Within r²SCAN+rVV10, C24H42Br2N2S2Si2 (space group P-1) is found to have a hole mass 16° off the (010) normal of 23 m_e and a hole mass 12° off the a-axis of 34 m_e. Within r²SCAN+rVV10, C14H10Br2CoN2S2 (space group P2/c) is found to have a hole mass 5° off the ab-plane normal of 45 m_e.